Formula  Space group  System  Functional  Lowest zone-center optical phonon frequency (negative if imaginary) [1/cm]
Ca2MgN2  C2/m  on the lattice of Ca2MnN2  r2SCAN meta-GGA  153.3